At the LDA on PBEsol geometries level, vacancies created by randomly removing Si atoms in molybdenum disilicide [I4/mmm] (c = 5.8/100 per lattice site, or 9% relative to Si sites only) shows a g(EF), electronic density of states per atom at the Fermi level of 0.47 states/(eV atom).

At the DD-PBE0 level, one added water molecule (whole or as two hydroxyls) in amorphous In-Zn oxide (In:Zn = 5:1) (at a site beside a void where it rests at charge 0 as two hydroxyls, with O bonded to In at 2.23 Å, In at 2.32 Å, In at 2.50 Å, and O bonded to In at 2.14 Å, In at 2.31 Å, In at 2.41 Å) (remark: a learned potential made the glass; not checked against measurements, and a related check on crystals missed; one site in one model) shows an E_2OH − E_molecule of -0.35 eV.

At the B2GP-PLYP-D3(BJ)//ωB97X-D3(BJ) level, the gas-phase dissociative electron attachment e⁻ + W(iPr)F5 → W(iPr)F4⁻ + F (remark: not checked against measurements) shows a thermodynamic threshold (T = 0 K) of 2.44 eV.

At the LDA level, HfO2:La,Nb (3.12 and 3.12 cat%, respectively) in the monoclinic P21/c phase (zero external stress, random alloy modelled by one Hf30LaNbO64 SQS) (remark: not checked against measurements) shows a short lattice constant of the pseudocubic cell of 5.065 Å, a second-longest pseudocubic lattice parameter of 5.157 Å and a maximum pseudocubic lattice parameter of 5.218 Å.

At the binary-encounter-Bethe (BEB) theory on Hartree-Fock orbitals with an ωB97M-V threshold level, gaseous AlMeI2 (name: diiodo(methyl)aluminium) (remark: not checked against measurements) shows an ionization rate constant Kiz for Maxwellian electrons at Te = 2 eV of 7.1e-16 m³/s, an ionization rate constant Kiz for Maxwellian electrons at Te = 3 eV of 5.4e-15 m³/s, an ionization rate constant Kiz for Maxwellian electrons at Te = 5 eV of 3.1e-14 m³/s and an ionization rate constant Kiz for Maxwellian electrons at Te = 10 eV of 1.4e-13 m³/s.

At the PBEsol on rescaled r²SCAN geometries level, carbon trapped by the platinum vacancy in platinum dialuminide [Fm-3m] (remark: not checked against measurements; a lower, broken-up form of the interstitial isn't counted) shows a log₁₀(N_vac/N_host) for a trapped C fraction of 0.5 at T = 100 °C of -37.8, a log₁₀(N_vac/N_host) for a trapped C fraction of 0.5 at T = 400 °C of -21.4 and a log₁₀(N_vac/N_host) for a trapped C fraction of 0.5 at T = 800 °C of -13.8.

According to r²SCAN-D4//ωB97X-D3(BJ), the gas-phase ion-pair formation e⁻ + BH2(tBu) → BH(tBu)⁺ (rearranged) + H⁻ + e⁻ (remark: not checked against measurements) has a thermodynamic threshold (T = 0 K) of 9.30 eV.

According to r²SCAN+rVV10, the reaction Sc* + 3 F* + 2 NH3(g) → Sc vacancy + ScF3(NH3)2(g) at a top Sc atom (originally bonded to 5 F) on ScF3(100) surface at its five-coordinated site (lateral cell area of 1.62 nm²) (remark: not checked against measurements; the vacancy's form may be peculiar to r2SCAN+rVV10) has a ΔE_overall per atom removed of 2.82 eV.

At the r²SCAN level, titanium nitride [Fm-3m] (fully relaxed (001)[100] shear deformation) shows a shortest Ti–N bond length at peak stress among bonds present in the unstrained crystal of 2.07 Å and a largest separation of initially neighbouring titanium and nitrogen atoms at the highest stress reached of 2.31 Å.

According to DD-r²SCAN, H in an interstitial position paired with H in an interstitial position in HZO [Pc] (atomically ordered alloy, global-minimum geometry for each charge state q) (remark: not checked against measurements) has a relaxation volume of the defect with charge 0 of 5.2 Å³, a formation energy sensitivity to equibiaxial tensile strain in the (001) plane for the defect with charge 0, ∂E_form/∂ε of -119 meV/% and a strain derivative of the defect formation energy under uniaxial tension along [100], charge state 0 of -27 meV/%.

According to LAK on r²SCAN geometries, a Zn atom (bonded to 3 O at 1.85 to 1.91 Å) in low-density a-InGaZnO4 (ρ = 5.24 g/cm³) (defect-free, melt-quenched sample 1) (remark: such values missed their lab check; a learned potential made the glass) has a ⁶⁷Zn NQCC (C_Q) of 53.5 MHz.

According to rev-vdW-DF2, the Cl-transfer step from adsorbed SiHCl2 to the Ni(111) surface, SiHCl2* → SiHCl* + Cl* (remark: not checked against measurements) has a reaction energy with each species adsorbed separately of -0.54 eV.

At the LAK on r²SCAN geometries level, an In atom (bonded to 5 O; 3.12 Å from the defect) at interstitial H (charge -1; as H on metal; nearest metals Zn at 1.7 Å, In at 2.0 Å, Ga at 2.5 Å, Zn at 3.0 Å and In at 3.1 Å) in amorphous indium gallium zinc oxide with an atomic ratio of In:Ga:Zn = 4:2:3 (remark: such values missed their lab check, which had only other elements; a learned potential made the glass; usually not the lowest form at this charge; includes a lasting rearrangement of the glass) shows a quadrupole coupling constant C_Q of ¹¹⁵In of 171 MHz.

According to PBEsol, wurtzite Al0.75Sc0.25N with Y on 16.7% of the cation sites ((0001) film at -3% biaxial strain, one quasi-random Al28Sc12Y8N48 cell, uniform polarization reversal through the layered hexagonal structure) has a switched charge density along c divided by two (Ps) of 117.7 μC cm⁻².

According to RPBE, oxygen vacancy near the a-HfO2/a-Al2O3 interface (5.0 Å into the amorphous Al2O3 from interface 1, total charge 0, reaction: the O vacancy + H2 → 2 H on its cations) (remark: one path at one site in one model; may include a change elsewhere in the stack; not checked against measurements) has a forward barrier height of 0.79 eV, a reverse energy barrier of 3.78 eV and an EFS − EIS of -3.00 eV.

At the LDA level, wurtzite GaN with Mg on 16.7% of the cation sites and Ta on 8.33% of the cation sites (stress-free, one quasi-random Ga36Mg8Ta4N48 cell) (remark: the same calculation in r2SCAN+rVV10 missed its lab check) shows an εxx^∞ (x ⊥ c) of 5.86 and an εzz^∞ (z ∥ c) of 6.05.

At the r²SCAN+rVV10 level, the reaction [C2F3O2]* + HfCl4 → Cl* + [C2F3O2]HfCl3* at a full inhibitor layer of CF3COOH (bound by CF3COOH → C2O2F3* + ½ H2; 6.1 per nm²) on clean (111) facet of Cu (lateral cell area: 1.48 nm²) (remark: not checked against measurements; a chelated product may be lower) shows a reaction energy to the adsorbed products, relative to the separated reactants of -0.42 eV.

At the binary-encounter-Bethe (BEB) theory on Hartree-Fock orbitals with an ωB97M-V threshold level, gaseous GeF2(OH) (name: difluoro(hydroxo)germanium) (remark: not checked against measurements) shows a total electron impact ionisation cross-section at 12 eV of 0.0771 Å², a total electron impact ionisation cross-section at 15 eV of 0.240 Å², a total electron impact ionisation cross-section at 20 eV of 0.981 Å², a total electron impact ionisation cross-section at 30 eV of 2.91 Å², a total electron impact ionisation cross-section at 50 eV of 4.93 Å² and a total electron impact ionisation cross-section at 70 eV of 5.74 Å².

At the PBE0-D3(BJ) level, the gas-phase reaction GaH3(py) → GaH3 + pyridine (py: pyridine) shows a r(Ga-N), leaving ligand, reactant geometry of 2.117 Å, a cumulative Wiberg-Mayer bond order of the leaving ligand to the remaining fragment of 0.45, a relaxed force constant (1/compliance constant) of the scissile bond of 94 N/m, a sum of Bader atomic charges over the leaving ligand in the reactant of 0.10 e and an electronic bond dissociation energy without fragment relaxation of 120 kJ mol⁻¹.

According to PBEsol + Boltzmann transport with a constant mean free path, permingeatite (Cu3SbSe4) (r²SCAN geometry) (remark: the same calculation in r2SCAN missed its lab check) has an apparent carrier density 1/(e·abs(⟨RH⟩)) at 295 K of 0.704 ×10²² cm⁻³ and a μH/λ at 295 K (mean free path λ in nm) of 2.14 cm2/V·s.

According to scalar-relativistic r²SCAN, the He–O pair (neutral atoms, isolated) (lowest-lying state found, unrestricted orbitals) has a ⟨S²⟩(R = 2 Å) of 2.01, a ⟨S²⟩(R = 2.2 Å) of 2.01 and a ⟨S²⟩(R = 2.4 Å) of 2.01.

At the ωB97M-V//r²SCAN+rVV10 level, octafluorocyclobutane adsorbed on Si0.5Ge0.5(100), with OH on each dimer's Si and H on its Ge, on alternate sides of the row (coverage 0.82 per nm², intact) (remark: not checked against measurements; one random arrangement of the alloy) shows an Ead (negative values indicate attraction to the surface) of -0.47 eV.

According to RPBE-D3//r²SCAN+rVV10, an atomic F adsorbate on a bare monoclinic HfO2(-111) slab (areal density of adsorbates: 0.76 nm⁻²) (remark: not checked against measurements) has an Ead (negative values indicate attraction to the surface) of -2.83 eV and an E(adsorbate/surface) − E(surface) − ½E(F2) of -1.85 eV.

At the PW6B95-D3(BJ)//ωB97X-D3(BJ) level, the gas-phase protolysis Ni(CH2CHCH2)Cp + CH3OH → Ni(CH3O)Cp + CH3CHCH2 (remark: the same calculation in ωB97M-V missed its lab check on activation energies) shows a Δ‡H at 298 K (triplet PES, referenced to separated reactants) of 61.6 kJ mol⁻¹.

At the r²SCAN level, the Σ17 (410)[001] symmetric tilt grain boundary in fluorite CoSi2 (remark: not checked against measurements; a lower structure may exist) shows an EGB of 1.229 J m-2 and an areal excess volume of 0.21 Å.

According to HSE06 on r²SCAN geometries, 3C-SiC (F-43m) containing 1.8×10²¹ cm⁻³ of substitutional As_C (3.7% of the C sublattice) (periodic dopants in charge state q = 0, undoped lattice parameters from r2SCAN, w/o SOC) (remark: not checked against measurements) has a Fermi level position above the CBM (pristine host, same electron density, compensating jellium) of 0.745 eV.

At the rev-vdW-DF2 level, the surface step SiH2OC(CH3)(CHC(CH3)(O))* → SiHOC(CH3)(CHC(CH3)(O))* + H* on the Rh(211) surface shows a stretched Si-H bond length in the TS geometry (bond breaking) of 2.10 Å, a ν‡ (magnitude of the imaginary frequency, fixed slab) of 210 cm-1 and a net Bader charge on the adsorbate in the activated complex of 0.14 e.

At the HSE06 + Boltzmann transport with a constant mean free path level, Ni2HfSb [P63/mmc] (r²SCAN geometry) (remark: not checked against measurements) shows an orbital contribution to the transverse MR ratio (3-axis avg., B·λ = 100 T·nm) of 1.2 %, an orbital contribution to the transverse MR ratio (3-axis avg., B·λ = 1000 T·nm) of 28 %, a longitudinal orbital magnetoresistance Δρ/ρ at Bℓ = 100 T nm, averaged over three axes of 0.38 % and a longitudinal orbital magnetoresistance Δρ/ρ at Bℓ = 1000 T nm, averaged over three axes of 8.7 %.

According to transition-state theory on r²SCAN+rVV10, tetrakis(dimethylamido)hafnium adsorbed on a full inhibitor layer of hexanethiol (bound by HexSH → C6H13S* + ½ H2; 6.1 per nm²), less one molecule per cell, on clean (110) facet of W (1.48 nm² supercell, gas pressure 10 Pa) (remark: not checked against measurements; the reference layer relaxed to a lower form; with estimated vibrations) has a log10(equilibrium coverage) of the molecularly adsorbed species at 250 °C, as a fraction of sites and with reactions neglected of -8.8.

According to r²SCAN on r²SCAN+rVV10 geometries, the reaction Si-O + HF → Si-F + H-O of one molecule with one Si-O bond in amorphous phase of MgSiO3 (for one 1.65 Å Si–O bond chosen for a low-energy transition state, attacked Si bonded to 4 O, leaving O bonded to 1 Si and 2 Mg at 93° and 113° to that bond) (remark: the same calculation in r2SCAN+rVV10 missed its lab check on reaction energies; a learned potential made the glass; other bonds change too; the search is unsure in glasses with a metal; the molecule splits at another bond first) has an energy change on reaction, starting from the free gas and the gas-free glass (negative when favoured) of -0.69 eV.

At the harmonic transition-state theory on optB88-vdW//rev-vdW-DF2 level, the surface step BH2OC(CH3)(CHC(CH3)(O))* → BHOC(CH3)(CHC(CH3)(O))* + H* on the Ru(10-11) surface (remark: the same calculation in rev-vdW-DF2 missed its lab check on barriers; further bonds break past the saddle) shows a log10 of the forward rate constant in s⁻¹ at 200 °C of 13.0, a log10 of the forward rate constant in s⁻¹ at 300 °C of 13.0, a log10 of the forward rate constant in s⁻¹ at 400 °C of 13.0, a 300 °C reverse rate constant per site at unit coverages, log10(k/s⁻¹) of 10.9 and a log10 of the reaction probability per incident gas molecule at 300 °C of 0.0.

According to r²SCAN, Nb segregated to the coincidence interface between Mo(110) and TiN(001) (solute substitution for Mo at a distance of 3.2 Å from the interface plane, one solute per 0.84 nm², 12:10 surface-cell coincidence, 26.2° rotation, strain on TiN -1.9% and -4.1%) (remark: not checked against measurements; an idealized interface, with no sites tried inside the TiN) has an energy change on moving the solute from a substitutional site in bulk Mo to the segregation site of 0.01 eV.